DFT results

Compound; Space group; Case; Theory; Calculated bandgap energy [eV]; lab value
Hg2Br3I; Cm, monoclinic; under 1 GPa; HSE06+D3; 2.74; -
cadmium metastannate; P2_1/m, monoclinic; -; LDA; 0.80; CdSnO3 (perovskite): band gap = 3.0 eV